First-principles data

## NaAu₃TiTe₄ (P4̄3m), neutral antisite Na on the Au sublattice (Na_Au), vs. pure elements, 36 atoms/cell
SevenNet-0+D3(BJ) (machine-learned potential) results
formation energy E_f: -1.2 eV

## Cd3ZnSe2Te2 (Pmm2), neutral Cd-on-Te antisite (next to 4 Cd), 32-atom cell, from the pure elements
r²SCAN results
formation energy E_f: 2.7 eV

## CsCl-type CaPd, neutral H at an interstitial site (Hᵢ), Ca-rich environment, 32 atoms per supercell
HSE results
remark: doubtful: it includes the strain energy of another functional's geometry
formation energy E_f: -0.5 eV

## MgNi₂O₅ (C222₁), neutral O vacancy (V_O) (next to 2 Mg and 2 Ni), vs. pure elements, 32 atoms/cell
GGA-PBEsol results
formation energy E_f: 3.4 eV

## BaNi3Zn2 (P6/mmm), neutral Ni-on-Zn antisite, 36-atom cell, from the pure elements
r²SCAN+rVV10 results
formation energy E_f: 0.7 eV

## Sn₂Ge₃Te₅ (Cm), neutral Cu at an interstitial site (Cuᵢ), vs. pure elements, 40 atoms/cell
optB88-vdW results
remark: doubtful: it includes the strain energy of another functional's geometry
formation energy E_f: 1.6 eV

## TaRh2Ni (P4/mmm), neutral Rh-on-Ni antisite, 32-atom cell, from the pure elements
r²SCAN results
formation energy E_f: -0.3 eV

## NbW₃SSe₇ (Pm), neutral W vacancy (V_W) (site 3 of 3), vs. pure elements, 24 atoms/cell
rVV10 results
formation energy E_f: 3.7 eV

## SrLa₃Au₄ (P4/mmm), neutral antisite Sr on the La sublattice (Sr_La) (site 3 of 3), vs. pure elements, 32 atoms/cell
AM05 results
remark: doubtful: it includes the strain energy of another functional's geometry
formation energy E_f: 0.0 eV

## Ca₅In (P4/mmm), neutral In self-interstitial (Inᵢ), Ca-rich environment, 24 atoms per supercell
OFR2 results
remark: doubtful: it includes the strain energy of another functional's geometry
formation energy E_f: 1.0 eV

## Sc2HfIr2 (P-3m1), neutral Hf-on-Ir antisite, 45-atom cell, from the pure elements
r²SCAN results
formation energy E_f: 4.9 eV

## WTi₃O₈ (P2/m), neutral antisite W on the Ti sublattice (W_Ti) (site 1 of 2), vs. pure elements, 24 atoms/cell
vdW-DF2 results
remark: doubtful: it includes the strain energy of another functional's geometry
formation energy E_f: 3.6 eV